Crystal	Symmetry	System	Theory	Remark	Cleaving energy [J/m²]
WSSe	P-3m1	nanosheet, 1-layer slab	PET-OMat-S (machine-learned potential)	doubtful: it includes the strain energy of another functional's geometry	-0.16
ordered In0.5Ga0.5S0.25Se0.75	Cm	nanosheet, 2 layers thick	PET-OMat-S+D3(BJ) (machine-learned potential)	-	0.31
SnPtSe4	C2/m	sheet, 3 layers	r2SCAN+D3(BJ)-ATM	-	0.26
BiSbS3	R3m	nanosheet, 2 layers thick	PET-OMat-S+D3(BJ) (machine-learned potential)	-	0.32